PET-OMat-S (machine-learned potential) predicts that orthorhombic ordered In0.25Ga0.75As0.125P0.375Sb0.5 in Fmm2 has a G_VRH of 30.80 GPa, a Young's modulus (Voigt–Reuss–Hill average) of 77.15 GPa, a largest normal-mode wavenumber at the simulation cell's Brillouin-zone center of 307.2 cm⁻¹, a ΔE_mix vs. P-4m2 InGa3P2Sb2 and P-4m2 InGa3As2Sb2 of 0.558 meV/atom, an isotropic Poisson ratio (VRH) of 0.253 and a Vickers hardness H_V from an empirical formula of 4.650 GPa. PET-OMAD-S+D3(BJ) (machine-learned potential) gives rhombohedral HfZr2S3Se3 in R3 a G_VRH of 32.12 GPa, a Young's modulus (Voigt–Reuss–Hill average) of 78.14 GPa, a single-crystal elastic constant C11 of 123.4 GPa, a single-crystal elastic constant C12 of 26.71 GPa, a single-crystal elastic constant C13 of 17.50 GPa and a single-crystal elastic constant C33 of 64.92 GPa. EAM (force field) gives orthorhombic Zr7TaCo2Ni2 in Cmm2 a G_VRH of 42.52 GPa, a Young's modulus (Voigt–Reuss–Hill average) of 115.4 GPa, a largest normal-mode wavenumber at the simulation cell's Brillouin-zone center of 279.4 cm⁻¹, a ΔE_mix vs. Cmme Ta4CoNi and Cmme Zr4CoNi of -31.71 meV/atom, an isotropic Poisson ratio (VRH) of 0.357 and an aggregate compressional wave velocity V_P of 4.812 km/s. PET-OMAD-S (machine-learned potential) predicts that monoclinic Sc10Sb3As5Se2 in Pm has a G_VRH of 48.48 GPa, a Young's modulus (Voigt–Reuss–Hill average) of 121.0 GPa, a largest normal-mode wavenumber at the simulation cell's Brillouin-zone center of 284.1 cm⁻¹, a ΔE_mix vs. I4/m Sc5Sb4Se and I4/m Sc5As4Se of 23.52 meV/atom, an isotropic Poisson ratio (VRH) of 0.248 and an aggregate compressional wave velocity V_P of 5.239 km/s.